DFT results

1. Cd$_{15}$Mg$_8$O$_{32}$PdZn$_8$ (C2/m, No. 12): r2SCANh calculated E$_g$^SOC 1.08 eV, density ρ 7.02 g cm⁻³, signed distance to the hull of all other phases (positive above) 94 meV atom⁻¹
2. LiMg6GaTe8 (F-43m): HSE06 calculated E$_g$^SOC 1.14 eV
3. Ni4TiGeRe4Te2O28 (P312): r2SCAN+U+rVV10 calculated E$_g$^SOC 2.79 eV
4. Ba$_6$Lu$_2$O$_{18}$Ta$_3$Tl (I4/m, No. 87): HSEsol calculated E$_g$^SOC 4.40 eV, density ρ 8.50 g cm⁻³, signed distance to the hull of all other phases (positive above) -1 meV atom⁻¹
5. Ag$_2$AsCs$_4$Te$_8$V (P$\bar{1}$, No. 2): HSE06 calculated E$_g$^SOC 0.98 eV
6. C$_{12}$F$_{23}$Hg (P$\bar{1}$, No. 2): HSE06 calculated E$_g$^SOC 5.12 eV
7. CdZn19Sn20N40 (P-4): HSE06 calculated E$_g$^SOC 1.12 eV, density ρ 6.59 g cm⁻³, signed distance to the hull of all other phases (positive above) 55 meV atom⁻¹
8. PoS$_{15}$Sc$_{16}$Te$_8$ (Cmm2, No. 35): HSE06 calculated E$_g$^SOC 1.36 eV, density ρ 3.97 g cm⁻³, signed distance to the hull of all other phases (positive above) 42 meV atom⁻¹
9. Al$_{12}$N$_{18}$TlY$_5$ (Cm, No. 8): r2SCANh calculated E$_g$^SOC 3.06 eV, density ρ 4.58 g cm⁻³, signed distance to the hull of all other phases (positive above) 137 meV atom⁻¹
10. AgBi$_{16}$Lu$_{15}$O$_{48}$ (P1, No. 1): r2SCANh calculated E$_g$^SOC 3.22 eV, density ρ 9.30 g cm⁻³, signed distance to the hull of all other phases (positive above) 43 meV atom⁻¹
11. Mg24HgZn7O32 (Pm-3m): HSE06 calculated E$_g$^SOC 3.05 eV
12. Sr8ZnIn14GeSe16S16 (Pm): HSEsol calculated E$_g$^SOC 2.49 eV, density ρ 4.70 g cm⁻³, signed distance to the hull of all other phases (positive above) 26 meV atom⁻¹
13. ordered CuSiAsSe$_{0.25}$S$_{0.75}$ (Cm, No. 8): HSE06 calculated E$_g$^SOC 1.22 eV, density ρ 4.43 g cm⁻³, signed distance to the hull of all other phases (positive above) 2 meV atom⁻¹
14. OsW7Sb16O48 (P1): r2SCANh calculated E$_g$^SOC 1.64 eV, density ρ 6.85 g cm⁻³, signed distance to the hull of all other phases (positive above) 29 meV atom⁻¹
15. Ca$_{15}$O$_{16}$Pb (Im$\bar{3}$m, No. 229): HSE06 calculated E$_g$^SOC 3.79 eV, density ρ 3.92 g cm⁻³, signed distance to the hull of all other phases (positive above) 26 meV atom⁻¹
16. O$_{64}$RuSn$_7$Zr$_{24}$ (Cm, No. 8): HSE06 calculated E$_g$^SOC 3.43 eV
17. PdHf7O16 (Cc): HSE06 calculated E$_g$^SOC 3.02 eV
18. Ca$_4$Li$_{10}$NaNbS$_{20}$Si$_4$ (C2, No. 5): HSE06 calculated E$_g$^SOC 2.38 eV
19. PdTe$_{15}$Zn$_{15}$ (Pmn2$_1$, No. 31): r2SCANh calculated E$_g$^SOC 1.57 eV, density ρ 5.74 g cm⁻³, signed distance to the hull of all other phases (positive above) 36 meV atom⁻¹
20. O$_{36}$Sr$_{11}$Tl$_2$Zn$_{23}$ (P1, No. 1): HSE06 calculated E$_g$^SOC 2.16 eV, density ρ 6.31 g cm⁻³, signed distance to the hull of all other phases (positive above) 71 meV atom⁻¹
21. CuLuMg$_2$O$_{16}$W$_4$ (P2/c, No. 13): HSE06 calculated E$_g$^SOC 2.38 eV, density ρ 7.64 g cm⁻³, signed distance to the hull of all other phases (positive above) 30 meV atom⁻¹
22. Ga$_{15}$In$_{16}$P$_{31}$Si$_2$ (Pm, No. 6): r2SCANh calculated E$_g$^SOC 0.79 eV, signed distance to the hull of all other phases (positive above) 52 meV atom⁻¹
23. Ca24Sn3TeO32 (Pm-3m): r2SCANh calculated E$_g$^SOC 3.05 eV, density ρ 3.76 g cm⁻³, signed distance to the hull of all other phases (positive above) 43 meV atom⁻¹
24. ordered Li$_2$Hg$_{0.5}$Cd$_{0.5}$SnS$_4$ (P$\bar{4}$2m, No. 111): HSE06 calculated E$_g$^SOC 2.69 eV